According to PBEsol on HSE06 geometries, Ge on Al's site next to Li on Al's site in wurtzite AlN (space group P63mc) (charge 0, spin 1/2, about Cs symmetry) has a combined contribution of all aluminum atoms to the net spin magnetisation of 0.02 electrons, a combined contribution of all germanium atoms to the net spin magnetisation of 0.00 electrons, a combined contribution of all lithium atoms to the net spin magnetisation of 0.02 electrons and a combined contribution of all nitrogen atoms to the net spin magnetisation of 0.96 electrons.
According to HSE, C replacing O complexed with Ga replacing Al in α-alumina (space group R-3c) (spin-1/2 center with charge +3 and roughly C1 symmetry) has a combined contribution of all aluminum atoms to the net spin magnetisation of 0.07 electrons, a combined contribution of all carbon atoms to the net spin magnetisation of 0.59 electrons, a combined contribution of all gallium atoms to the net spin magnetisation of 0.03 electrons and a combined contribution of all oxygen atoms to the net spin magnetisation of 0.31 electrons.